Calculated properties

| Formula | Symmetry | Case | Functional | Remark | Result |
|---|---|---|---|---|---|
| the reaction CH2CHCCH* → CHCHCCH* + H* on Ir(211) | - | - | r2SCAN+rVV10//rev-vdW-DF2 | the same calculation in rev-vdW-DF2 missed its lab check | forward activation barrier from the adsorbed reactant 0.63 eV; saddle-point energy with respect to the gaseous reactant -4.18 eV |
| (0001) surface of α (corundum, R-3c) Al2O3 | - | bare, lowest termination found | r2SCAN+rVV10 | not checked against measurements | surface energy 2.15 J/m² |
| amorphous In-Zn oxide (In:Zn = 1:3) | - | O atom (bonded to 3 In and 1 Zn; 3.77 Å from the defect) at an O vacancy holding one H (charge -1; as H on metal; the missing O was bonded to 3 In and 1 Zn; nearest metals In at 1.7 Å, Zn at 2.0 Å, Zn at 2.2 Å, Zn at 2.7 Å and Zn at 3.0 Å) | HSE06 on r2SCAN geometries | such values missed their lab check; a learned potential made the glass; it may ionize in a larger cell; metals trap two of the electrons, and in HSE06 such forms are almost never as stable as charge +1; the sign means little, as η is near 1 | ¹⁷O quadrupolar coupling constant C_Q -3.98 MHz |
| Nb7As4 | #12 | r2SCAN structure, axes b < c < a | r2SCAN + spin-orbit coupling + Boltzmann transport with a constant relaxation time | the same calculation in r2SCAN missed its lab check on Hall coefficients for a constant mean free path; a component's sign depends on the scattering that is assumed | orientation-averaged normal Hall coefficient at 295 K (low field, negative for n-type conduction) -2.79 ×10⁻¹⁰ m³/C |
| 180° DW parallel to (11-20) in R3c LiTaO3 | - | the Y wall, at -2% biaxial strain across the polar axis | DFT (PBEsol) | not checked against measurements | domain-wall energy 79.6 mJ/m²; activation energy per unit area for moving the entire domain wall one step 34.8 mJ/m²; ΔP (across the wall) 127.9 μC/cm² |
| unsupported (101) nanosheet comprising 4 cationic layers of orthorhombic Pca21-Hf0.5Zr0.5O2 | - | polar axis c, Hf and Zr in alternate planes, with 1 × (F⁻ added on the positive face and O replaced by F on the negative face) per 37 Å² cell | r2SCAN+rVV10 | not checked against measurements | cation sublattice layer spacing L1–L2 (L1 at the positive face of the polarization P) 1.609 Å; cation sublattice layer spacing L2–L3 (L1 at the positive face of the polarization P) 1.972 Å; cation sublattice layer spacing L3–L4 (L1 at the positive face of the polarization P) 1.573 Å |
| InGaZnO4 (amorphous) | - | O atom (bonded to 1 In, 1 Ga and 2 Zn; 2.91 Å from the defect) at an O vacancy holding one H (charge -1; as H on metal; the missing O was bonded to 1 In and 3 Zn; nearest metals In at 1.4 Å, Zn at 2.2 Å, Zn at 2.4 Å, Zn at 3.0 Å and In at 3.2 Å) | LAK on r2SCAN geometries | such values missed their lab check; a learned potential made the glass; metals trap two of the electrons, and in HSE06 such forms are almost never as stable as charge +1; includes a lasting rearrangement of the glass | ¹⁷O quadrupolar coupling constant C_Q 2.91 MHz |
| fragmentation pathway [ZnFBr]⁺ → ZnF + [Br]⁺ (gas phase) | - | - | ωB97M-V//ωB97X-D3(BJ) | not checked against measurements | ΔE_diss(0 K) 4.40 eV |
| amorphous multicomponent oxide with In, Ga and Zn cations in a mole ratio of 2:1:1 | - | In atom (neighbours O at 2.06, 2.11, 2.12 and 2.24 Å; H at 1.81 Å; nearest metal Ga at 3.04 Å; 1.81 Å from the defect) at an O vacancy holding two H (charge +2; as one H on metal and a hydroxyl; the missing O was bonded to 3 In; nearest metals In at 1.9 Å, In at 2.1 Å, In at 2.3 Å, In at 3.1 Å and Ga at 3.3 Å) | r2SCAN meta-GGA | such values missed their lab check, which had only other elements; a learned potential made the glass | ¹¹⁵In NQCC (C_Q) 366 MHz; electric-field-gradient (EFG) asymmetry η 0.45 |
| otherwise Cl-covered Si(001)-2×1 | - | reaction AsH3(g) → AsH2* + H* (dissociative adsorption) at the two atoms of one dimer (bare Si and bare Si), 2.36 nm² cell | r2SCAN+rVV10 | this method missed its lab check on barriers | surface reaction barrier from the adsorbed reactant, E_act 0.53 eV; transition state energy with respect to the isolated reactants -0.64 eV; barrier for the reverse reaction 2.03 eV |
| the gas-phase dissociative ionization e⁻ + CF2CFCF2 → CF2=C=CF2 + F⁺ + 2 e⁻ | - | parent molecule: pentafluoroallyl radical | PBE0-D3(BJ)//ωB97X-D3(BJ) | not checked against measurements | reaction threshold energy from thermochemistry at 0 K 20.28 eV |
| the aqueous cleavage of the Ge-O bond of Ge(OH)3-OSiH3 (a cluster model of SiGe's oxide) by HF2⁻ with NH4⁺ | - | 3 further explicit waters, etchant at 1 mol/L, its parts already together, associative path | ωB97M-V/C-PCM//B3LYP-D4 | this method missed its lab check; the vibrations don't confirm a saddle | ΔG(separated reactants → Ge-O cleavage TS3) at 25 °C 27.7 kJ/mol |
| FE BaTiO3 (tetragonal, P4mm, (001) orientation) contacted on both sides by TiN(001) electrodes shorted together | - | 16 cation planes thick, ending in TiO2 below and BaO above, rock-salt TiN strained to fit the film, abrupt single-domain model, polarized toward the top interface, planes counted from the interface that the polarization points away from | r2SCAN+rVV10 | not checked against measurements; the electrode is strained by up to 6.1% | out-of-plane polar offset Δz(cation–anion) at cation plane 13 0.11 Å; out-of-plane polar offset Δz(cation–anion) at cation plane 14 0.08 Å; out-of-plane polar offset Δz(cation–anion) at cation plane 15 0.10 Å; out-of-plane polar offset Δz(cation–anion) at cation plane 16 0.01 Å |
| Cu2O(100) with 5.6 bridging OH per nm² (a model of copper's native oxide) | - | reaction [C4H9O3P]H* + Hf(NMe2)4 → [C4H9O3P]Hf(NMe2)3* + HNMe2 (Hf(NMe2)4 = tetrakis(dimethylamido)hafnium) at a full inhibitor layer of butylphosphonic acid (bound by BuPO3H2 + OH* → PC4H10O3* + H2O; 5.6 per nm²), less one molecule per cell,, 1.43 nm² cell, gas at 10 Pa | transition-state theory on rev-vdW-DF2//r2SCAN+rVV10 | not checked against measurements; a higher saddle may lie on the way; a surface atom is drawn up, over an unknown barrier; from a constrained structure, not a true saddle; includes a rearrangement of the surface; its electronic state is in doubt; other bonds change too; the reference layer relaxed to a lower form; the top may be a constrained point on the way into the layer; with estimated vibrations | base-10 logarithm of the reverse rate coefficient in s⁻¹ at 250 °C -7.7 |
| excess Y atom in non-crystalline Si3N4 | - | mean over cells' lowest sites | PBEsol on r2SCAN geometries | not checked against measurements; a learned potential made the glass; the guest binds to a flaw of the glass in some cells; an electronic state is unsure; charge or spin leaves the guest in some cells | (+1/0) thermodynamic transition level above the valence band edge 2.16 eV |
| gaseous CClI | - | name: chloroiodomethylene | CCSD(T)//ωB97X-D3(BJ) | - | vertical IE 9.22 eV; adiabatic ionization potential 8.61 eV |